DFT results

HSE06 run on SiO2/4H-SiC (polar faces, model 4), added O atom (bonded to 3 Si at 1.78 to 1.85 Å; 1.5 Å into the 4H-SiC from the interface at the Si face (0001) of 4H-SiC) at a regular C-C bond with added O (charge +2; 0.9 Å into the 4H-SiC from the interface at the Si face (0001) of 4H-SiC) in a stack (remark: one small model of the interface; atoms move off their sites; the passivant doesn't stay bonded at the defect; a bond of the stack has broken; the named bond stays whole, and another breaks) finished: ground-state O partial charge from intrinsic atomic orbitals = -0.80 e
HSE06 run on amorphous Al2O3/amorphous InGaZnO4 heterostructure, O atom (bonded to 1 N at 1.22 Å and 1 In at 2.39 Å with an angle of 117°; bonded to the added N; 4.1 Å into the amorphous InGaZnO4 from the interface) at an O vacancy with added N (charge +5; 3.5 Å into the amorphous InGaZnO4 from the interface) in a stack (remark: one small model of the interface; includes a wider rearrangement of the stack; an unsure alignment; atoms move off their sites; the defect has rebonded away from its first site) finished: ground-state O partial charge from intrinsic atomic orbitals = -0.28 e
HSE06 run on HfO2/SiO2 bilayer on (001)-oriented Si0.5Ge0.5 epitaxially strained to the Si lattice, O atom (bonded to 1 Si at 1.64 Å and 1 Hf at 1.96 Å with an angle of 127°; 2.0 Å into the amorphous SiO2 from the SiO2/HfO2 interface nearest the channel's upper face) in a stack (remark: one small model of the interface; the alloy is an ordered stand-in) finished: ground-state O partial charge from intrinsic atomic orbitals = -0.84 e
HSE06 run on SiO2/Si(111) interface, O atom (bonded to 2 Si at 1.59 to 1.68 Å with an angle of 148°; 1.6 Å from the defect's centre; 2.0 Å into the amorphous SiO2 from the interface) at a Si dangling bond (backed by two O and one Si) (charge +1; 1.2 Å into the amorphous SiO2 from the interface) in a stack (remark: one small model of the interface) finished: ground-state O partial charge from intrinsic atomic orbitals = -0.87 e
HSE06 run on amorphous Al2O3/amorphous InGaZn4O7 heterostructure, O atom (bonded to 1 H at 0.97 Å, 3 Zn at 2.07 to 2.27 Å and 1 In at 2.39 Å; bonded to the added H; 7.0 Å into the amorphous InGaZn4O7 from the interface) at N on O's site with added H (charge +5; spin moment 1 μB; 6.7 Å into the amorphous InGaZn4O7 from the interface) in a stack (remark: one small model of the interface; includes a wider rearrangement of the stack; an unsure alignment; atoms move off their sites) finished: ground-state O partial charge from intrinsic atomic orbitals = -1.01 e
HSE06 run on amorphous HfO2/amorphous InGaZnO4 heterostructure, O atom (bonded to 2 Zn at 1.90 Å and 1 In at 2.01 Å; 2.5 Å from the defect's centre; 0.3 Å into the amorphous InGaZnO4 from the interface) at an O vacancy (charge 0; 2.4 Å into the amorphous InGaZnO4 from the interface) in a stack (remark: one small model of the interface; includes a wider rearrangement of the stack; atoms move off their sites) finished: ground-state O partial charge from intrinsic atomic orbitals = -1.14 e
HSE06 run on amorphous SiO2 on an amorphous InGaZnO4 substrate (structural model 2), O atom (bonded to 2 Si at 1.64 to 1.65 Å with an angle of 113°; 3.2 Å from the defect's centre; 5.2 Å into the amorphous SiO2 from the interface) at an O vacancy with added H (charge +1; 5.7 Å into the amorphous SiO2 from the interface) in a stack (remark: one small model of the interface) finished: ground-state O partial charge from intrinsic atomic orbitals = -0.91 e
HSE06 run on amorphous HfO2/amorphous SiO2 heterostructure, O atom (bonded to 3 Hf at 2.01 to 2.10 Å; 3.1 Å from the defect's centre; 2.7 Å into the amorphous HfO2 from the interface) at an O vacancy with added 2 H (charge -2; 1.1 Å into the amorphous HfO2 from the interface) in a stack (remark: one small model of the interface) finished: ground-state O partial charge from intrinsic atomic orbitals = -0.73 e
HSE06 run on amorphous HfO2 on amorphous In2O3, O atom (bonded to 1 H at 0.97 Å and 3 In at 2.11 to 2.35 Å; bonded to the added H; 2.3 Å into the amorphous In2O3 from the interface) at an O vacancy with added NH (charge +5; spin moment 1 μB; 1.3 Å into the amorphous In2O3 from the interface) in a stack (remark: one small model of the interface; includes a wider rearrangement of the stack; atoms move off their sites; the passivant doesn't stay bonded at the defect) finished: ground-state O partial charge from intrinsic atomic orbitals = -0.74 e
HSE06 run on amorphous-Al2O3/β-Ga2O3(-201) stack, O atom (bonded to 1 H at 1.00 Å and 2 Al at 1.76 to 1.80 Å; bonded to the added H; 1.2 Å into the amorphous Al2O3 from the interface) at an O vacancy with added H (charge +3; 1.6 Å into the amorphous Al2O3 from the interface) in a stack (remark: one small model of the interface; the glass has partly ordered; includes a wider rearrangement of the stack; atoms move off their sites; the passivant doesn't stay bonded at the defect) finished: ground-state O partial charge from intrinsic atomic orbitals = -0.79 e
HSE06 run on SiO2 on strain-free, (001)-oriented Si0.25Ge0.75, O atom (bonded to 2 Si at 1.62 to 1.68 Å with an angle of 161°; 3.4 Å from the defect's centre; 1.8 Å into the amorphous SiO2 from the interface) at a Ge dangling bond (backed by two Ge and one Si) (charge -1; 0.1 Å into the Si0.25Ge0.75 from the interface) in a stack (remark: one small model of the interface; the alloy is an ordered stand-in) finished: ground-state O partial charge from intrinsic atomic orbitals = -0.91 e
HSE06 run on amorphous HfO2 on amorphous InGa3Zn2O8, O atom (bonded to 2 Ga at 1.84 to 1.93 Å and 1 Hf at 2.14 Å; 3.2 Å from the defect's centre; 0.6 Å into the amorphous InGa3Zn2O8 from the interface) at a Ga vacancy with added H (charge -2; 3.0 Å into the amorphous InGa3Zn2O8 from the interface) in a stack (remark: one small model of the interface; includes a wider rearrangement of the stack; an unsure alignment) finished: ground-state O partial charge from intrinsic atomic orbitals = -0.82 e
HSE06 run on GeO2/Ge(001) interface, O atom (bonded to 1 H at 1.01 Å and 2 Ge at 1.89 to 1.98 Å; bonded to the added H; 0.6 Å into the amorphous GeO2 from the interface) at interstitial H (charge +1; 1.0 Å into the amorphous GeO2 from the interface) in a stack (remark: one small model of the interface) finished: ground-state O partial charge from intrinsic atomic orbitals = -0.74 e
HSE06 run on Si3N4 with an overlayer of SiO2, O atom (bonded to 2 Si at 1.61 to 1.62 Å with an angle of 130°; 4.6 Å from the defect's centre; 1.6 Å into the amorphous SiO2 from the interface) at an O vacancy (charge 0; 0.2 Å into the amorphous SiO2 from the interface) in a stack (remark: one small model of the interface) finished: ground-state O partial charge from intrinsic atomic orbitals = -0.91 e
HSE06 run on amorphous Al2O3/amorphous In3GaZn2O8 heterostructure, O atom (bonded to 2 Al at 1.93 to 1.98 Å, 1 Zn at 1.98 Å and 1 In at 2.18 Å; 3.0 Å from the defect's centre; 0.5 Å into the amorphous In3GaZn2O8 from the interface) at an In vacancy with added H (charge -2; 2.3 Å into the amorphous In3GaZn2O8 from the interface) in a stack (remark: one small model of the interface; includes a wider rearrangement of the stack; atoms move off their sites) finished: ground-state O partial charge from intrinsic atomic orbitals = -1.00 e
HSE06 run on HfO2/SiO2 gate stack on Si(110), O atom (bonded to 3 Hf at 2.06 to 2.12 Å; 2.8 Å from the defect's centre; 2.4 Å into the amorphous HfO2 from the SiO2/HfO2 interface nearest the channel's upper face) at an O vacancy (charge +2; 2.9 Å into the amorphous HfO2 from the SiO2/HfO2 interface nearest the channel's upper face) in a stack (remark: one small model of the interface; atoms move off their sites; the defect has rebonded away from its first site) finished: ground-state O partial charge from intrinsic atomic orbitals = -0.77 e
HSE06 run on Hf0.5Zr0.5O2/SiO2 gate stack on Si(001), O atom (bonded to 2 Si at 1.63 Å with an angle of 169°; 4.6 Å from the defect's centre; 0.2 Å into the Si from the Si/SiO2 interface at the channel's lower face) at an O vacancy (charge 0; 2.3 Å into the amorphous SiO2 from the SiO2/Hf0.5Zr0.5O2 interface nearest the channel's lower face) in a stack (remark: one small model of the interface; includes a wider rearrangement of the stack) finished: ground-state O partial charge from intrinsic atomic orbitals = -0.92 e
HSE06 run on amorphous Al2O3 on amorphous SiO2, O atom (bonded to 2 Si at 1.61 to 1.62 Å with an angle of 133°; 5.0 Å from the defect's centre; 1.9 Å into the amorphous SiO2 from the interface) at an O vacancy (charge 0; 3.1 Å into the amorphous SiO2 from the interface) in a stack (remark: one small model of the interface) finished: ground-state O partial charge from intrinsic atomic orbitals = -0.90 e